Computed values

Calculations on P in place of one Al atom 5.3 Å below the Al-terminated Al3Ta(110) surface with BEEF-vdW on rescaled rev-vdW-DF2 geometries (remark: the same calculation in rev-vdW-DF2 missed its lab check on pure metals) yield a substitution energy of P for Al (P referenced to gas-phase PH3 minus 3/2 H2, Al to solid Al) of 0.65 eV.
Calculations on O in place of one Sc atom 2.6 Å below the Al/Sc-terminated Al3Sc(111) surface (O relaxes off the site) with RPBE on rescaled rev-vdW-DF2 geometries (remark: the same calculation in rev-vdW-DF2 missed its lab check on pure metals; metastable, as the impurity lies lower away from the site) yield a formation energy of substitutional O on the Sc site relative to H2O(g) − H2(g) and Sc(s) of 1.62 eV and an impurity segregation energy, E(this site) − E(same site type 4.9 Å deep) of -0.44 eV.